Task: estimate the HSE06 hybrid DFT result for Ag(O2)F [C2221].
Answer: clamped-ion dielectric permittivity ε(∞) 3.57, refractive index n 1.89, birefringence δ 0.423, below-bandgap Fresnel reflectance 0.095 and high-frequency polarizability α_∞ 6.36 Å³ per formula unit

Q: What does r2SCAN meta-GGA give for 27R-CSi (at 600 K)?
A: The cubic anharmonic force as a percentage of the harmonic force at classical thermal displacements is 15, the % of heat-carrying phonon scattering from 4ph processes is 4 and the wave-like tunneling share of κ_L in percent is 1.

Task: estimate the r²SCAN+U result for Co(VO)2(PO4)2·4H2O [P-1] (at 300 K).
Answer: frequency ω at which the normalized cumulative κ_L of 100 nm grains reaches 50% 105 cm⁻¹ and frequency ω at which the normalized cumulative κ_L of 100 nm grains reaches 90% 333 cm⁻¹

Q: What does r2SCAN meta-GGA give for AlCa2GaO5 [Ima2] (remark: signs depend on the cell's orientation)?
A: The Pockels coefficient r13 is 1.02 pm/V, the Pockels coefficient r33 is -0.99 pm/V, the Pockels coefficient r51 is 0.93 pm/V, the Pockels coefficient r23 is 0.52 pm/V and the Pockels coefficient r42 is 0.16 pm/V.

Task: estimate the r2SCAN meta-GGA result for Ba3LaIrO6 [R-3c].
Answer: r.m.s. amplitude of thermal vibration of O along the c-axis at T = 298 K 0.083 Å and rms displacement of O perpendicular to c at 298 K 0.093 Å

Task: estimate the r2SCAN meta-GGA result for Ag2O11Ta4 [R-3c].
Answer: one-dimensional r.m.s. amplitude of vibration of silver atoms at 298 K 0.141 Å, one-dimensional r.m.s. amplitude of vibration of tantalum atoms at 298 K 0.069 Å and one-dimensional r.m.s. amplitude of vibration of oxygen atoms at 298 K 0.087 Å

Q: What does r²SCAN+SOC give for conduction-band electrons in Ge2N6Sr5 [C2/c]?
A: The thermopower at 300 K for a doping level of 1e+18 cm⁻³ is -340 μV/K, the thermopower at 300 K for a doping level of 1e+19 cm⁻³ is -158 μV/K and the thermopower at 300 K for a doping level of 1e+20 cm⁻³ is -44 μV/K.

Q: What does HSE06+SOC give for p-type carriers in Ca2Nb2O7 [C2/m]?
A: The max. power factor/τ (T = 300 K) is 22 ×10¹⁰ W/(m K² s), the max. power factor/τ (T = 600 K) is 31 ×10¹⁰ W/(m K² s) and the max. power factor/τ (T = 900 K) is 32 ×10¹⁰ W/(m K² s).

Task: estimate the r2SCAN meta-GGA result for Ge3Ru2Y3 [Cmcm].
Answer: superconducting critical temperature T_c at μ* = 0.10 0.38 K and superconducting critical temperature T_c at μ* = 0.16 0.00 K

Q: What does r²SCAN and r²SCAN+rVV10 give for HoAgTe2 [P-421m] (remark: signs depend on the cell's orientation)?
A: The ionic Pockels coefficient r41 is 1.03 pm/V and the ionic Pockels coefficient r63 is 0.15 pm/V.

Task: estimate the HSE06+SOC result for conduction-band electrons in C3O9Sc2 [I213] (remark: The electrons are so heavy that they may hop rather than move in bands, which the calculation assumes).
Answer: thermopower at 300 K for a doping level of 1e+18 cm⁻³ -785 μV/K, thermopower at 300 K for a doping level of 1e+19 cm⁻³ -587 μV/K, thermopower at 300 K for a doping level of 1e+20 cm⁻³ -389 μV/K and thermopower at 300 K for a doping level of 1e+21 cm⁻³ -192 μV/K

Q: What does r2SCAN meta-GGA give for AgCuLa2O2Te2 [P-4m2] (remark: signs depend on the cell's orientation)?
A: The piezoelectric constant e15 is 0.74 C/m² and the piezoelectric constant e31 is 0.15 C/m².

Task: estimate the r2SCAN meta-GGA result for AsCa2MgP [Cmc21] (remark: signs depend on the cell's orientation).
Answer: Pockels coefficient r23 1.14 pm/V, Pockels coefficient r42 0.87 pm/V, Pockels coefficient r33 -0.86 pm/V, Pockels coefficient r13 0.36 pm/V and Pockels coefficient r51 -0.28 pm/V

Task: estimate the r²SCAN+U result for iseite (Mn2Mo3O8).
Answer: one-dimensional r.m.s. amplitude of vibration of manganese atoms at 298 K 0.076 Å, one-dimensional r.m.s. amplitude of vibration of molybdenum atoms at 298 K 0.058 Å and one-dimensional r.m.s. amplitude of vibration of oxygen atoms at 298 K 0.075 Å

Q: What does r²SCAN+SOC give for holes in AlSiSe [R-3m]?
A: The thermopower at 900 K for a doping level of 1e+18 cm⁻³ is 634 μV/K, the thermopower at 900 K for a doping level of 1e+19 cm⁻³ is 437 μV/K, the thermopower at 900 K for a doping level of 1e+20 cm⁻³ is 247 μV/K and the thermopower at 900 K for a doping level of 1e+21 cm⁻³ is 96 μV/K.

Task: estimate the r²SCAN+rVV10 result for AgIn5S4Se4 [P-42m].
Answer: r.m.s. amplitude of thermal vibration of Ag along the c-axis at T = 298 K 0.187 Å, rms displacement of Ag perpendicular to c at 298 K 0.185 Å, r.m.s. amplitude of thermal vibration of In along the c-axis at T = 298 K 0.129 Å, rms displacement of In perpendicular to c at 298 K 0.118 Å, r.m.s. amplitude of thermal vibration of Se along the c-axis at T = 298 K 0.124 Å and rms displacement of Se perpendicular to c at 298 K 0.135 Å